Computed values

* MgMoF5 in P21/c: r²SCAN+U electron effective mass along the c axis 0.73 m_e, me* along b 21 m_e, electron effective mass m* parallel to the reciprocal axis a* 24 m_e